Calculated properties

formula	symmetry	system	functional	remark	result
a single Pd adatom on Ru(0001)	-	-	RPBE	the same calculation in r2SCAN+rVV10 missed its lab check on barriers	activation energy for adatom hopping along the easiest direction 0.131 eV
adsorbed PF3 on Al-terminated Ni2Al3(10-11)	-	-	detailed balance with unit sticking on RPBE//rev-vdW-DF2	the same calculation in rev-vdW-DF2 missed its lab check on binding energies; an adsorbate has partly split; some starts fell apart, so it may be short-lived	log10 of the rate constant for desorption in s⁻¹ at 200 °C 4.1; log10 of the rate constant for desorption in s⁻¹ at 300 °C 6.1; log10 of the rate constant for desorption in s⁻¹ at 400 °C 7.6
alpha-Al2O3	-	F_O–F_O center, charge -1, spin 1/2, about C1 symmetry, nucleus: F with 2 Al at 1.89 to 1.93 Å and 1 F at 2.06 Å, part of the defect, 1.89 Å from the atom with the most spin	DD-PBE0 on HSE06 geometries	this charge is never the stable one	isotropic part of the fluorine-19 hyperfine coupling 80.6 MHz; ¹⁹F dipolar hyperfine coupling T (A∥ = A_iso + 2T) 47.3 MHz; ∫(ρ↑ − ρ↓) dV over the atom's Voronoi cell 0.051 electrons
the reaction NH3* → NH2* + H* on Mo(321) precovered with 10.8 F per nm²	-	1.11 nm² cell	harmonic transition-state theory on RPBE//rev-vdW-DF2	-	log10 of the rate constant of the forward reaction in s⁻¹ at 200 °C 0.6; log10 of the rate constant of the forward reaction in s⁻¹ at 300 °C 2.6; log10 of the rate constant of the forward reaction in s⁻¹ at 400 °C 4.0; log10 of the reverse rate constant in s⁻¹ at 300 °C, per site at unit coverages 3.2
(101) surface of α-cristobalite SiO2 with 4.9 Q³ silanols per nm²	-	reaction O-H* + AlH3(NEtMe2) → O-AlH2(NEtMe2)* + H2 (first ligand exchange), 1.63 nm² cell	transition-state theory on RPBE//r2SCAN+rVV10	r2SCAN+rVV10 missed its lab check on barriers	log10 of the rate constant (s⁻¹) for reaction from the adsorbed state at 100 °C 3.6
reaction Ni(dmap)2(g) + 2 SiH4(g) → Ni(s) + 2 SiH3OCH(CH2N(CH3)2)(CH3)(g) + H2(g)	-	dmap: 1-dimethylamino-2-propoxide	optB88-vdW//rev-vdW-DF2	this method missed its lab check, putting depositions too far uphill	ΔEel for the reaction -2.09 eV; free energy change of the reaction at 200 °C, 1 bar of each gas -2.29 eV; free energy change of the reaction at 300 °C, 1 bar of each gas -2.34 eV; free energy change of the reaction at 400 °C, 1 bar of each gas -2.40 eV
rutile SnO2	P42/mnm, no. 136	In_Sn–Sb_Sn center, charge +1, spin 1/2, about Cs symmetry, nucleus: In with 6 O at 2.10 to 2.28 Å, part of the defect, 2.28 Å from the atom with the most spin	PBEsol on HSE06 geometries	the isotropic part lacks core polarization	indium-115 isotropic HFC constant -53.5 MHz; axial hyperfine parameter b for indium-115 (with A∥ = a + 2b) -1.15 MHz
one F atom on free-standing monolayer 1H-WSe2 with one Se vacancy in the upper face	-	-	rev-vdW-DF2 on r2SCAN+rVV10 geometries	r2SCAN+rVV10 missed the one such barrier measured; bonds of the sheet break open; partly strain, at r2SCAN+rVV10's lattice constant	energy at the translocation transition state referenced to the gas-phase atom 0.48 eV; energy at the through-sheet transition state with respect to half a F2 molecule 1.65 eV; energy relative to an adatom on the pristine sheet, at the transition state for passing through 2.42 eV